* FeNiPt8 (P2/m): DFT (PBEsol) mean distance from Fe to its 12 nearest neighbours 2.659 Å, mean distance from Ni to its 12 nearest neighbours 2.658 Å
* FeCo2Pt6Ni3 (C2/m): r2SCAN meta-GGA mean distance from Fe to its 12 nearest neighbours 2.667 Å, mean distance from Co to its 12 nearest neighbours 2.667 Å
* Ta2VFeCo2 (#12): r2SCAN meta-GGA mean distance from Fe to its 12 nearest neighbours 2.601 Å, mean distance from Co to its 12 nearest neighbours 2.603 Å
* FeCo (#38): DFT (PBEsol) (remark: doubtful) mean distance from Fe to its 12 nearest neighbours 2.416 Å